Simulation summary

compound & system & functional & remark & ΔE_B(O 1s, initial state) with respect to the pristine-film O average [eV] & O 1s binding energy shift in the initial-state approximation, relative to the same atom without the defect [eV] \\
\hline
InGaZnO4 in the amorphous state & O atom (bonded to 1 Ga and 2 Zn; 2.84 Å from the defect) at an O vacancy holding two H (charge +2; as one H on metal and a hydroxyl; the missing O was bonded to 3 In and 1 Ga; nearest metals In at 2.1 Å, In at 2.2 Å, Ga at 2.3 Å, In at 2.4 Å and Ga at 3.4 Å) & r2SCAN & not checked against measurements; a learned potential made the glass; without the cell's charged background, about 0.2 eV higher per unit of positive charge; with the core hole its sign may differ & -0.30 & -0.02 \\